Computed values

[PET-MAD-S 1.6+D3(BJ) (machine-learned potential)] rhombohedral InSbSe3 (space group R3m, #160): elastic stiffness c44 = 11.20 GPa, Poisson's ratio ν_H in the Hill approximation = 0.340
[MACE-MPA-0 (machine-learned potential)] trigonal Sn2Si4C5Ge (space group P3m1, #156): elastic stiffness c44 = 66.21 GPa, Poisson's ratio ν_H in the Hill approximation = 0.280, empirically estimated Vickers hardness = 10.93 GPa
[MACE-MPA-0+D3(BJ) (machine-learned potential)] Ga2TeSe (space group P3m1): elastic stiffness c44 = 13.95 GPa
[SevenNet-0 (machine-learned potential)] tetragonal WGeSi (space group I4mm, #107): elastic stiffness c44 = 48.11 GPa
[MACE-MPA-0 (machine-learned potential)] tetragonal Sr2HfPbO6 (space group P4/mmm, #123): elastic stiffness c44 = 64.83 GPa, highest zone-center phonon frequency of the computed cell = 736.2 cm-1
[MEAM (force field)] CoCu (space group P-3m1): elastic stiffness c44 = 51.61 GPa, Poisson's ratio ν_H in the Hill approximation = 0.335, longitudinal wave velocity of the polycrystalline aggregate = 5.458 km/s, transverse wave speed c_T in a polycrystalline solid = 2.716 km/s, θ_D^el = 402.3 K
[GFN1-xTB (tight binding)] tetragonal ordered In0.2Ga0.8As0.8P0.2 (space group I-4, #82): elastic stiffness c44 = 36.78 GPa, highest zone-center phonon frequency of the computed cell = 321.7 cm-1, mixing energy relative to InGa4As5 and InGa4P5 in the I-4 structure = -9.020 meV/atom, Poisson's ratio ν_H in the Hill approximation = 0.298, empirically estimated Vickers hardness = 4.388 GPa, longitudinal wave velocity of the polycrystalline aggregate = 4.480 km/s
[SevenNet-l3i5 (machine-learned potential)] Ga3Al2P4As (space group R3m): elastic stiffness c44 = 33.47 GPa
[SevenNet-0 (machine-learned potential)] rhombohedral MgZnHfSnO6 (space group R3, #146): elastic stiffness c44 = 72.96 GPa, highest zone-center phonon frequency of the computed cell = 689.4 cm-1, mixing energy relative to Zn2HfSnO6 and Mg2HfSnO6 in the R3 structure = -1.387 meV/atom, Poisson's ratio ν_H in the Hill approximation = 0.302, longitudinal wave velocity of the polycrystalline aggregate = 6.148 km/s, transverse wave speed c_T in a polycrystalline solid = 3.275 km/s
[MACE-MPA-0 (machine-learned potential)] Zr2SnGeO8 (space group I-42m): elastic stiffness c44 = 40.87 GPa, highest zone-center phonon frequency of the computed cell = 700.0 cm-1, Poisson's ratio ν_H in the Hill approximation = 0.353, longitudinal wave velocity of the polycrystalline aggregate = 6.910 km/s, transverse wave speed c_T in a polycrystalline solid = 3.289 km/s, θ_D^el = 491.3 K
[PET-MAD-S 1.6 (machine-learned potential)] rhombohedral Na2TaVO6 (space group R3, #146): elastic stiffness c44 = 30.01 GPa, highest zone-center phonon frequency of the computed cell = 918.5 cm-1
[EAM (force field)] MgAg (space group R-3m) (remark: doubtful: it relaxed to a cell whose proportions differ from the given one's by over 8%): elastic stiffness c44 = 15.32 GPa, Poisson's ratio ν_H in the Hill approximation = 0.363, longitudinal wave velocity of the polycrystalline aggregate = 4.002 km/s, transverse wave speed c_T in a polycrystalline solid = 1.858 km/s, θ_D^el = 231.6 K
[SevenNet-l3i5+D3(BJ) (machine-learned potential)] tetragonal Cd3F2Br4 (space group I4/mmm, #139): elastic stiffness c44 = 3.35 GPa
[PET-OMAD-S (machine-learned potential)] tetragonal ordered In0.6Al0.4P (space group I-4m2, #119): elastic stiffness c44 = 45.13 GPa, Poisson's ratio ν_H in the Hill approximation = 0.294, empirically estimated Vickers hardness = 5.189 GPa, longitudinal wave velocity of the polycrystalline aggregate = 5.468 km/s, transverse wave speed c_T in a polycrystalline solid = 2.952 km/s, θ_D^el = 343.5 K
[PET-OMat-S (machine-learned potential)] tetragonal RuRh2Co2 (space group I4/mmm, #139): elastic stiffness c44 = 166.3 GPa
[PET-OMat-S (machine-learned potential)] rhombohedral ordered AlP0.2As0.8 (space group R3m, #160): elastic stiffness c44 = 36.37 GPa, Poisson's ratio ν_H in the Hill approximation = 0.255, empirically estimated Vickers hardness = 6.198 GPa, longitudinal wave velocity of the polycrystalline aggregate = 6.091 km/s, transverse wave speed c_T in a polycrystalline solid = 3.494 km/s, θ_D^el = 406.4 K
[SevenNet-l3i5 (machine-learned potential)] tetragonal FeCu3 (space group P4/mmm, #123): elastic stiffness c44 = 72.00 GPa, Poisson's ratio ν_H in the Hill approximation = 0.384, longitudinal wave velocity of the polycrystalline aggregate = 5.384 km/s, transverse wave speed c_T in a polycrystalline solid = 2.339 km/s, θ_D^el = 344.0 K
[PET-MAD-S 1.6 (machine-learned potential)] tetragonal Ru2Ir2CuAl3 (space group I-4m2, #119): elastic stiffness c44 = 131.1 GPa, Poisson's ratio ν_H in the Hill approximation = 0.284
[SevenNet-l3i5 (machine-learned potential)] hexagonal Cu2GaBi (space group P-6m2, #187): elastic stiffness c44 = 22.65 GPa, Poisson's ratio ν_H in the Hill approximation = 0.431
[MACE-MPA-0 (machine-learned potential)] tetragonal RuNiSi4 (space group P4/mmm, #123) (remark: doubtful: it relaxed to a cell whose proportions differ from the given one's by over 8%): elastic stiffness c44 = 39.35 GPa
[PET-OMAD-S (machine-learned potential)] trigonal ordered Al0.5Ga0.5Sb (space group P3m1, #156): elastic stiffness c44 = 22.65 GPa, Poisson's ratio ν_H in the Hill approximation = 0.271, longitudinal wave velocity of the polycrystalline aggregate = 4.136 km/s, transverse wave speed c_T in a polycrystalline solid = 2.319 km/s, θ_D^el = 250.7 K
[PET-OMat-S (machine-learned potential)] trigonal TiCrSe2 (space group P-3m1, #164): elastic stiffness c44 = 69.18 GPa, Poisson's ratio ν_H in the Hill approximation = 0.235, longitudinal wave velocity of the polycrystalline aggregate = 4.726 km/s, transverse wave speed c_T in a polycrystalline solid = 2.783 km/s, θ_D^el = 350.7 K
[MACE-MPA-0 (machine-learned potential)] trigonal NbVN2 (space group P3m1, #156) (remark: doubtful: it relaxed to a cell whose proportions differ from the given one's by over 8%): elastic stiffness c44 = 40.43 GPa, Poisson's ratio ν_H in the Hill approximation = 0.403, longitudinal wave velocity of the polycrystalline aggregate = 6.132 km/s, transverse wave speed c_T in a polycrystalline solid = 2.469 km/s, θ_D^el = 365.0 K
[DFT-PBE] tetragonal AlGa2As3 (space group I-4m2, #119): elastic stiffness c44 = 51.05 GPa, Poisson's ratio ν_H in the Hill approximation = 0.236, longitudinal wave velocity of the polycrystalline aggregate = 5.057 km/s, transverse wave speed c_T in a polycrystalline solid = 2.973 km/s, θ_D^el = 341.8 K